{"formula": "InGaTeSe", "sg": "P-6m2", "xc": "r²SCAN+rVV10", "magnetic moment [μB/atom]": 0.00}
{"formula": "trigonal HfO₂", "sg": "P-3m1", "xc": "r2SCAN", "magnetic moment [μB/atom]": 0.00}